DFT results

| compound | space group | method | ρλ product along the least favorable axis [×10⁻¹⁶ Ω m²] |
|---|---|---|---|
| Zr3Ti2TaN6 | C2/m | r2SCAN meta-GGA | 7.53 |